DFT results

beta-silicon nitride, Pt replacing Si, lowest-energy configuration for each charge state by HSE06 (remark: not checked against measurements) -> (0/+1) CTL above the VBM 0.83 eV, ∂(ε(+1/0) − E_VBM)/∂P 0 meV/GPa, rate of change with pressure of E_C − E_T for the (+1/0) level 14 meV/GPa
1T-HfS2 (P-3m1), C on S's site by HSE06 (remark: a charge may not be stable) -> (+1/+2) CTL above the VBM 0.73 eV, (+1/+2) CTL below the CBM 1.11 eV, (0/+1) CTL above the VBM 0.75 eV, (0/+1) CTL below the CBM 1.08 eV
Pd-for-Mo substitution in a freestanding 2H-phase MoS2 monolayer by dielectric-dependent range-separated hybrid r²SCAN (remark: such values missed their lab check) -> (-1/0) CTL above the VBM 1.90 eV, (-1/0) CTL below the CBM 0.85 eV, vacuum-referenced (0/-1) charge transition level -4.76 eV, (-2/-1) CTL above the VBM 2.91 eV, (-2/-1) CTL below the CBM -0.15 eV, vacuum-referenced (-1/-2) charge transition level -3.75 eV
V_Si point defect in a suspended MoSi2N4 monolayer by rev-vdW-DF2 (remark: an unsure charge correction; such values missed their lab check) -> (-2/-1) CTL above the VBM 0.97 eV, (-2/-1) CTL below the CBM 0.80 eV, vacuum-referenced (-1/-2) charge transition level -4.61 eV
ordered Ge0.25Si0.75 (P-4m2), As in an interstitial position, alloy with an ordered atomic arrangement by DD-RSH-CAM (remark: a lower state may be missing; a charge may not be stable; this method missed its lab check) -> (0/+1) CTL above the VBM 0.41 eV, (0/+1) CTL below the CBM 0.48 eV, (-1/0) CTL above the VBM 0.56 eV, (-1/0) CTL below the CBM 0.33 eV
zinc blende gallium(III) arsenide (F-43m), K replacing Ga by r²SCAN with HSE06 band edges (remark: not converged with the cell's size; spin-orbit coupling matters here, and is left out) -> (-1/0) CTL above the VBM 0.44 eV, (-1/0) CTL below the CBM 0.91 eV
freestanding 1T-SnS2 monolayer with one O adatom by HSE06 (remark: the same atoms are lower as another defect; such values missed their lab check) -> (0/+2) CTL above the VBM 0.43 eV, (0/+2) CTL below the CBM 2.10 eV, vacuum-referenced (+2/0) charge transition level -7.01 eV
polar orthorhombic zirconium oxide, In replacing Zr by DD-RSH-CAM (remark: this method missed its lab check) -> (-1/+1) CTL above the VBM 1.61 eV, (-1/+1) CTL below the CBM 4.85 eV